r2SCAN+U+rVV10 run on TiGa₂O₄Se in I222 finished: magnetic moment = 0.0 μ_B/atom
r2SCAN+U run on Ti3SiO6 in Pca21 finished: mean atomic volume = 11 A^3/atom